Computed values

We ran HSE12 on triclinic Au<sub>2</sub>Cu<sub>13</sub> (P-1) and found that its electronic DOS in a window of about ±0.4 eV centered on the Fermi energy is 0.218 states/eV per atom.